Calculated properties

[ωB97M-V/SMD//B3LYP-D4 with no outer waters] [Cd(C2H4NO2)(OH)(H2O)4] in aqueous solution, octahedral, singlet, ligand bound by 1 amine N; ligand, in any protonation state: glycinate: Cd partial atomic charge (IAO) = 1.53 e, IAO charge of glycinate = -0.74 e, IAO partial charge of the OH ligand = -0.82 e, average H2O ligand charge (IAO) = 0.01 e, IAO partial charge of the most positively charged hydrogen atom = 0.425 e